Simulation summary

monoclinic EuAg₃P₂S₈ (space group C2/c, monoclinic) by r2SCAN meta-GGA -> 3p orbital population per S atom (occupied states) 4.6, centroid of the occupied S 3p PDOS (EF = 0) -2.81 eV
orthorhombic Nb₁₂Sn₃Sb (space group Pmmm, orthorhombic) by r2SCAN meta-GGA -> 5s orbital population per Sb atom (occupied states) 1.3, centroid of the occupied Sb 5s PDOS (EF = 0) -10.58 eV, 5p orbital population per Sb atom (occupied states) 3.3, centroid of the occupied Sb 5p PDOS (EF = 0) -4.14 eV
CaNi6B4 (space group P-3m1) by r2SCAN meta-GGA -> 3d orbital population per Ni atom (occupied states) 8.8, centroid of the occupied Ni 3d PDOS (EF = 0) -2.08 eV, 2p orbital population per B atom (occupied states) 2.9, centroid of the occupied B 2p PDOS (EF = 0) -4.29 eV
triclinic In₂(C₂O₄)(SeO₃)₂·4H₂O (space group P1̄, triclinic) by r2SCAN+rVV10 -> 2p orbital population per C atom (occupied states) 1.9, C 2p-band center vs. VBM (occupied states) -6.44 eV, 4p orbital population per Se atom (occupied states) 2.1, Se 4p-band center vs. VBM (occupied states) -4.55 eV, 2p orbital population per O atom (occupied states) 4.8, O 2p-band center vs. VBM (occupied states) -3.16 eV
hexagonal YAuS₂ (space group P6₃/mmc, hexagonal) by r2SCAN+rVV10 -> 4d orbital population per Y atom (occupied states) 1.7, 5d orbital population per Au atom (occupied states) 9.6, Au 5d-band center vs. VBM (occupied states) -2.47 eV, 3p orbital population per S atom (occupied states) 4.8, S 3p-band center vs. VBM (occupied states) -2.62 eV
hexagonal HfZrAu₂Ga₂ (space group P6̄m2, hexagonal) by r2SCAN meta-GGA -> 5d orbital population per Hf atom (occupied states) 3.0, centroid of the occupied Hf 5d PDOS (EF = 0) -2.65 eV, 4d orbital population per Zr atom (occupied states) 3.1, centroid of the occupied Zr 4d PDOS (EF = 0) -2.55 eV, 5d orbital population per Au atom (occupied states) 9.4, centroid of the occupied Au 5d PDOS (EF = 0) -5.67 eV
monoclinic Sr₅PbBr₁₂ (space group C2/m, monoclinic) by r2SCAN+rVV10 -> 6s orbital population per Pb atom (occupied states) 2.0, Pb 6s-band center vs. VBM (occupied states) -6.21 eV, 6p orbital population per Pb atom (occupied states) 1.4, 4p orbital population per Br atom (occupied states) 5.7, Br 4p-band center vs. VBM (occupied states) -1.46 eV
C9H6N2S (space group P-1) by r2SCAN+rVV10 -> 2p orbital population per C atom (occupied states) 2.7, C 2p-band center vs. VBM (occupied states) -5.04 eV, 1s orbital population per H atom (occupied states) 0.7, H 1s-band center vs. VBM (occupied states) -5.58 eV, 2p orbital population per N atom (occupied states) 3.5, N 2p-band center vs. VBM (occupied states) -3.57 eV
monoclinic Pb₂TiO(AsO₄)₂ (space group P2₁/c, monoclinic) by r2SCAN meta-GGA -> 6s orbital population per Pb atom (occupied states) 1.9, Pb 6s-band center vs. VBM (occupied states) -4.99 eV, 6p orbital population per Pb atom (occupied states) 0.8, Pb 6p-band center vs. VBM (occupied states) -3.29 eV, 3d orbital population per Ti atom (occupied states) 1.9, Ti 3d-band center vs. VBM (occupied states) -3.35 eV
rhombohedral RbK₂TlBr₆ (space group R3, rhombohedral) by r2SCAN+rVV10 -> 4p orbital population per Rb atom (occupied states) 6.0, Rb 4p-band center vs. VBM (occupied states) -8.85 eV, 3p orbital population per K atom (occupied states) 6.0, K 3p-band center vs. VBM (occupied states) -11.60 eV, 6s orbital population per Tl atom (occupied states) 1.1, Tl 6s-band center vs. VBM (occupied states) -5.04 eV
GdMoO4Br (space group P-1) by r2SCAN meta-GGA -> 5d orbital population per Gd atom (occupied states) 1.1, Gd 5d-band center vs. VBM (occupied states) -3.81 eV, 4f orbital population per Gd atom (occupied states) 7.1, Gd 4f-band center vs. VBM (occupied states) -3.95 eV, 4d orbital population per Mo atom (occupied states) 3.4, Mo 4d-band center vs. VBM (occupied states) -5.41 eV
hexagonal BaNb₁₀SiO₁₉ (space group P6₃, hexagonal) by r2SCAN meta-GGA -> 2p orbital population per O atom (occupied states) 4.9, O 2p-band center vs. VBM (occupied states) -5.25 eV